Crystal; Symmetry; Functional; Result
SrMgGaSn2; I-4m2; r²SCAN; "λ_dip (reflectance) 450 nm; reflectance at the dip 54 %"
Rb2PtI5; Cmmm; r²SCAN+rVV10; "average Rb Bader charge 0.85 e; average Pt Bader charge 0.07 e; average I Bader charge -0.35 e"
ZrMo2O8; C2/c; r²SCAN + SOC; r2SCAN+SOC band gap 3.32 eV
La8PSe4S3; R-3m; r²SCAN+rVV10; compression modulus 79 GPa